With DFT (r2SCAN), we obtain for the self-adatom on the (311) surface of face-centered cubic aluminum (ideal cut) (remark: not checked against measurements; a lower path may exist; no saddle was resolved above the path's highest minimum; the saddle point is unconfirmed) a Vineyard attempt frequency across [0-11] of 11 THz and a magnitude of the imaginary frequency at the saddle point, across [0-11] of 2.5 THz.
Calculations on the reaction TaCp2* → Ta(Cp)* + (Cp)* on Si-terminated TaSi2(10-12) with optB88-vdW//rev-vdW-DF2 (remark: this method puts whole depositions too far uphill) yield a reaction energy E_rxn, non-interacting separate adsorbates of -1.05 eV.
With r2SCAN+rVV10, we obtain for a substrate-free ZrO2 film with a thickness of 8 cation layers, cut parallel to the (011) plane of the polar Pca21 crystal (polar axis c, at -1.5% biaxial strain, with 1 × (OH⁻ added on the positive face and H⁺ added on the negative face) per 37 Å² cell) (remark: not checked against measurements; sensitive to the arrangement of H; the k-mesh can miss a band edge) a bulk-referenced electron affinity (positive polarization face) of 2.74 eV and an E_vac − E_CBM(bulk) at the negative polar face of 1.86 eV.
With PBEsol (partly with r2SCAN force constants) + Boltzmann transport (3- and 4-phonon and isotope scattering), we obtain for rutile GeO2 (space group P42/mnm) (averaged over directions) (remark: not checked against measurements) a phonon thermal conductivity kph at 300 K for a Casimir length of 20 nm of 13.9 W/(m K), a phonon thermal conductivity kph at 300 K for a Casimir length of 100 nm of 25.2 W/(m K) and a phonon thermal conductivity kph at 300 K for a Casimir length of 1000 nm of 37.7 W/(m K).